sinoite (disilicon dinitride oxide), substitutional iron impurity at the silicon site, charge +1, spin 3/2, about C1 symmetry, nucleus: N with 2 Si at 1.74 to 1.76 Å and 1 Fe at 1.80 Å, 1.8 Å from the atom with the most spin by r2SCAN on HSE06 geometries (remark: the ground state is unsure) => spin density integrated over the atom's Voronoi cell 0.111 electrons
4H-silicon carbide, substitutional indium impurity at the silicon site, 4H polytype, charge 0, spin 1/2, on the hexagonal site of Si, about C1 symmetry, nucleus: Si with 4 C at 1.86 to 1.90 Å, 1.86 Å from the atom with the most spin by HSE06 => spin density integrated over the atom's Voronoi cell 0.009 electrons, net s-electron spin within the atom's projector augmented-wave sphere -0.003 electrons, p-projected spin magnetization within the atom's PAW sphere 0.001 electrons, integrated d spin density inside the atomic PAW sphere 0.011 electrons
silicon (Si), thallium substitutional, charge 0, spin 1/2, about C3v symmetry, nucleus: Si with 4 Si at 2.35 to 2.36 Å, 6.14 Å from the atom with the most spin, mean of 3 alike by DD-PBE0 on HSE06 geometries (remark: probably depends on the cell's size) => spin density integrated over the atom's Voronoi cell 0.021 electrons
m-hafnia, carbon interstitial defect, charge +1, spin 1/2, about C1 symmetry, nucleus: Hf with 7 O at 2.04 to 2.32 Å, 3.35 Å from the atom with the most spin by r2SCAN on HSE06 geometries => spin density integrated over the atom's Voronoi cell 0.011 electrons
ordered Hf0.5Zr0.5O2 (space group No. 7), substitutional lanthanum impurity at the zirconium site, polar orthorhombic phase, Hf and Zr in alternate (001) planes, charge +1, spin 1, about C1 symmetry, nucleus: La with 8 O at 2.29 to 3.00 Å, part of the defect, 4.72 Å from the atom with the most spin by PBEsol on HSE06 geometries (remark: a lower, rearranged state exists; the defect's images may have set the spin's place) => spin density integrated over the atom's Voronoi cell 0.049 electrons
gallium nitride (GaN), substitutional chromium impurity at the gallium site, charge 0, spin 3/2, about C1 symmetry, nucleus: Cr with 4 N at 1.95 to 1.99 Å, part of the defect and with the most spin by r2SCAN on HSE06 geometries => spin density integrated over the atom's Voronoi cell 2.750 electrons
β-silicon nitride (space group No. 176), complex formed by a substitutional aluminum impurity at the silicon site and an oxygen interstitial defect, charge 0, spin 1/2, about C1 symmetry, nucleus: Si with 4 N at 1.73 to 1.74 Å, 3.29 Å from the atom with the most spin by HSE06 => spin density integrated over the atom's Voronoi cell 0.006 electrons, net s-electron spin within the atom's projector augmented-wave sphere -0.002 electrons, p-projected spin magnetization within the atom's PAW sphere -0.003 electrons, integrated d spin density inside the atomic PAW sphere 0.005 electrons
α-quartz SiO2 (space group P3221), P on Si's site next to P on Si's site, charge +1, spin 1/2, about C1 symmetry, nucleus: P with 4 O at 1.50 to 1.55 Å, part of the defect, 3.19 Å from the atom with the most spin by DD-PBE0 on HSE06 geometries (remark: this charge is never the stable one) => spin density integrated over the atom's Voronoi cell 0.011 electrons
aluminum nitride (AlN), complex formed by a hydrogen interstitial defect and a nitrogen interstitial, charge -1, spin 1/2, about Cs symmetry, nucleus: Al with 4 N at 1.76 to 1.92 Å, 1.76 Å from the atom with the most spin by HSE06 (remark: this charge is never the stable one) => spin density integrated over the atom's Voronoi cell 0.000 electrons, net s-electron spin within the atom's projector augmented-wave sphere -0.003 electrons, p-projected spin magnetization within the atom's PAW sphere -0.002 electrons, integrated d spin density inside the atomic PAW sphere 0.007 electrons
IGZO (InGaZnO4) (space group No. 10), antisite zinc on the gallium sublattice, Ga and Zn ordered in rows, charge +1, spin 1, about Cs symmetry, nucleus: Zn with 4 O at 1.94 to 1.99 Å, 2.47 Å from the atom with the most spin, mean of 2 alike by DD-PBE0 on HSE06 geometries => spin density integrated over the atom's Voronoi cell 0.014 electrons
quartz-type germania, hydrogen interstitial defect, charge 0, spin 1/2, about C1 symmetry, nucleus: Ge with 3 O at 1.78 to 1.82 Å, with the most spin by r2SCAN on HSE06 geometries (remark: this charge is never the stable one) => spin density integrated over the atom's Voronoi cell 0.443 electrons
monoclinic ZrO2 (space group P21/c), vacancy of O, charge -1, spin 1/2, on the O site with 4 Zr at a mean 2.21 Å, about C1 symmetry, nucleus: Zr with 7 O at 2.05 to 2.29 Å, 5.81 Å from the atom with the most spin by DD-PBE0 on HSE06 geometries => spin density integrated over the atom's Voronoi cell 0.013 electrons